Calculated properties

[HSE] near-interfacial V_O defect with one S atom added, a-Al₂O₃ on a-InGaZnO₄, 0.4 Å deep in a-Al₂O₃, measured from interface 2 (remark: one site in one model; a metastable level; the defect moves or rebonds away from this site; includes a wider rearrangement of the stack; an unsure charge correction; its depth differs with its charge; this method missed its lab check): defect level (+6/+4) above E_V of a-InGaZnO₄ = 1.82 eV
[TASK] copper on the gallium site with added hydrogen near the interface of a-SiO₂ on a-InGaZnO₄, 2.8 Å deep in a-InGaZnO₄, measured from interface 1 (remark: one site in one model; the glass itself may hold the carrier; not checked against measurements): defect level (0/-1) above E_V of a-InGaZnO₄ = 2.03 eV